Ru(CO)4 + GeH4 → RuH(GeH3)(CO)4 (gas phase, oxidative addition) | ωB97X-D3(BJ) | Hirshfeld atomic charge q(Ru) in the product: 0.17 e